cubic Mn3N4Re [P-43m] by r²SCAN -> calculated bandgap 0.0 eV
Rb2SnO3 [Cmcm] by HSE06 -> formation energy from the elements -1.6 eV/atom